PbZn5Se2Te4 (space group P3m1), on the lattice of HgZn5Se2Te4 / HSE06 / computed bandgap 1.34 eV
Sc2InSbO6 (space group R3), on the lattice of Sc2BiSbO6 / B3LYP / computed bandgap 3.13 eV